Simulation summary

- Hg4Ag5 in I4/mmm: DFT-PBEsol atomic volume 19 Å³ per atom